Within HSE06-D3(BJ)//r2SCAN+rVV10, the reaction O-H* + Hf(NO3)4 → O-Hf(NO3)3* + HNO3 on OH-terminated amorphous SiO2 (4.1 OH nm⁻²) (simulation cell cross-section 1.45 nm²) (remark: not checked against measurements; one patch of a glass that a learned potential made; the slab has a lower form) is found to have a reaction energy (from the separated reactants to the adsorbed products) of -0.86 eV, a reaction energy (from the separated reactants to the separated products) of -0.32 eV, a reaction energy (from the separated reactants to the separated products, with the surface annealed) of -0.51 eV and a desorption energy of the gaseous product of 0.54 eV.
An H atom (neighbours Zn at 1.65 Å (which has 3 O), Ga at 1.70 Å (4 O); nearest O at 2.43 and 2.44 Å) at an O vacancy holding one H (charge 0; as H on metal; the missing O was bonded to 1 In, 1 Ga and 1 Zn; nearest metals Zn at 1.4 Å, Ga at 2.0 Å, In at 3.0 Å, In at 3.2 Å and Ga at 3.3 Å) in amorphous InGaZnO4 cooled from the melt at 270 K/ps was studied in LAK on r2SCAN geometries (remark: not checked against measurements; a learned potential made the glass; it may ionize in a larger cell; this form is never the stable one in HSE06), where its isotropic ¹H hyperfine coupling equals 11.9 MHz, its principal ¹H hyperfine value (smallest in size) equals 10.5 MHz, its principal ¹H hyperfine value (middle in size) equals 11.3 MHz and its principal ¹H hyperfine value (largest in size) equals 13.7 MHz.